DFT results

crystal & system & theory & remark & result \\
\hline
unsaturated Ga bond with As_2O back-bonds near the interface of Al2O3 on cation-terminated In0.5Ga0.5As(001) & 0.5 Å into the In0.5Ga0.5As from interface 2, the lower cation-terminated (001) face of In0.5Ga0.5As against Al2O3, total charge 0, reaction: Ga-H → H in one of that atom's back bonds & r2SCAN + transition-state theory with a kT/h prefactor & one path at one site in one model; the bonds that change differ from those named; not checked against measurements & common logarithm of the forward rate coefficient in s⁻¹, with zero-point correction, at 125 °C -6.5; common logarithm of the forward rate coefficient in s⁻¹, with zero-point correction, at 400 °C 1.7; log10 of the reverse-reaction rate per second with zero-point vibrational energy correction, 125 °C 2.2; log10 of the reverse-reaction rate per second with zero-point vibrational energy correction, 400 °C 6.8 \\
ordinary Ga–O bond in the vicinity of the interface of amorphous Al2O3 on amorphous In3GaZn2O8 & 0.4 Å into the amorphous Al2O3 from interface 1, total charge 0, reaction: Ga-O + H2O → Ga-OH + H-O & r2SCAN + transition-state theory with a kT/h prefactor & one path at one site in one model; may include a change elsewhere in the stack; not checked against measurements & common logarithm of the forward rate coefficient in s⁻¹, with zero-point correction, at 125 °C 2.6; common logarithm of the forward rate coefficient in s⁻¹, with zero-point correction, at 400 °C 7.0 \\
a regular Hf-O bond near the interface of amorphous HfO2 on amorphous In3GaZn2O8 & 1.7 Å into the amorphous HfO2 from interface 2, total charge 0, reaction: Hf-O + H2 → Hf-H + H-O & r2SCAN + transition-state theory with a kT/h prefactor & one path at one site in one model; not checked against measurements & common logarithm of the forward rate coefficient in s⁻¹, with zero-point correction, at 125 °C -1.0; common logarithm of the forward rate coefficient in s⁻¹, with zero-point correction, at 400 °C 4.9; log10 of the reverse-reaction rate per second with zero-point vibrational energy correction, 125 °C 8.2; log10 of the reverse-reaction rate per second with zero-point vibrational energy correction, 400 °C 10.4 \\
O vacancy near the interface of a-Al2O3 on In2O3(001) in the bixbyite (Ia-3) structure & 5.2 Å into the amorphous Al2O3 from interface 1, total charge 0, reaction: the O vacancy + H2 → 2 H on its cations & r2SCAN + transition-state theory with a kT/h prefactor & one path at one site in one model; not checked against measurements & common logarithm of the forward rate coefficient in s⁻¹, with zero-point correction, at 125 °C 3.1; common logarithm of the forward rate coefficient in s⁻¹, with zero-point correction, at 400 °C 7.3; log10 of the reverse-reaction rate per second with zero-point vibrational energy correction, 125 °C -16.0; log10 of the reverse-reaction rate per second with zero-point vibrational energy correction, 400 °C -4.0 \\
dangling bond on a Si atom bound to one other Si and two O atoms in the vicinity of the SiO2 interface on (110) Si0.75Ge0.25 pseudomorphic to Si & 1.4 Å into the amorphous SiO2 from interface 1, total charge +1, reaction: Si-H + H in a bond of the channel → bare Si + H2 & HISS + transition-state theory with a kT/h prefactor & one path at one site in one model; the same calculation in HSE06 missed its lab check & common logarithm of the forward rate coefficient in s⁻¹, with zero-point correction, at 125 °C -5.8; common logarithm of the forward rate coefficient in s⁻¹, with zero-point correction, at 400 °C 2.1; log10 of the reverse-reaction rate per second with zero-point vibrational energy correction, 125 °C -3.1; log10 of the reverse-reaction rate per second with zero-point vibrational energy correction, 400 °C 3.7 \\
dangling bond of Ge3≡Ge• type near the Ge(001)/Al2O3 interface & 0.7 Å into the Ge from interface 1, the upper (001) face of Ge against Al2O3, total charge 0, reaction: Ge-H → bare Ge + H in a nearby bond & HISS + transition-state theory with a kT/h prefactor & one path at one site in one model; the bonds that change differ from those named; may include a change elsewhere in the stack; more than one step, with one saddle converged; not checked against measurements & common logarithm of the forward rate coefficient in s⁻¹, with zero-point correction, at 125 °C -6.6; common logarithm of the forward rate coefficient in s⁻¹, with zero-point correction, at 400 °C 1.6; log10 of the reverse-reaction rate per second with zero-point vibrational energy correction, 125 °C 7.3; log10 of the reverse-reaction rate per second with zero-point vibrational energy correction, 400 °C 9.8 \\
a Si dangling bond (backed by three O) near the interface of SiO2 on the polar faces of 4H-SiC & 4.6 Å into the amorphous SiO2 from interface 1, the Si face, (0001), of 4H-SiC against SiO2, total charge +1, reaction: Si-H + H on an anion → bare Si + H2 & HISS + transition-state theory with a kT/h prefactor & one path at one site in one model; the bonds that change differ from those named; the same calculation in HSE06 missed its lab check & common logarithm of the forward rate coefficient in s⁻¹, with zero-point correction, at 125 °C -1.4; common logarithm of the forward rate coefficient in s⁻¹, with zero-point correction, at 400 °C 4.7; log10 of the reverse-reaction rate per second with zero-point vibrational energy correction, 125 °C 1.7; log10 of the reverse-reaction rate per second with zero-point vibrational energy correction, 400 °C 6.5 \\
an N dangling bond (backed by two Si) near the interface of Si2N2O on Si(001) & 4.7 Å into the amorphous Si2N2O from interface 2, total charge 0, reaction: N-H + H′2 → N-H′ + HH′ & r2SCAN+rVV10 + transition-state theory with a kT/h prefactor & one path at one site in one model; not checked against measurements & common logarithm of the forward rate coefficient in s⁻¹, with zero-point correction, at 125 °C -20.4; common logarithm of the forward rate coefficient in s⁻¹, with zero-point correction, at 400 °C -6.6; log10 of the reverse-reaction rate per second with zero-point vibrational energy correction, 125 °C -20.4; log10 of the reverse-reaction rate per second with zero-point vibrational energy correction, 400 °C -6.5 \\